Simulation summary

trigonal InSiS3 [#162] (-1% biaxial strain in the (0001) plane) was studied in rVV10 (remark: without LO-TO splitting), where its highest phonon wavenumber at q = 0 (without LO–TO splitting) equals 554 cm⁻¹.
Within r2SCAN+SOC, rhombohedral CdPbF6 (cadmium lead fluoride) [#148] is found to have a formation energy per atom of -2.21 eV/atom.